First-principles data

| Compound | Case | Functional | Mo-N Wiberg bond order (bond to the leaving group) | Intrinsic atomic orbital charge on the central Mo [e] | Intrinsic atomic orbital charge on the leaving N [e] |
|---|---|---|---|---|---|
| transition state in the aqueous cleavage of the Mo-N bond of MoO2(OH)-NHMoO2OH (a cluster model of the oxidised surface of a nitride of Mo) by water | 3 further explicit waters, in pure water, hydrolysis; at this point: Mo-N breaks | ωB97M-V/SMD//B3LYP-D4 | 0.05 | 1.94 | -0.94 |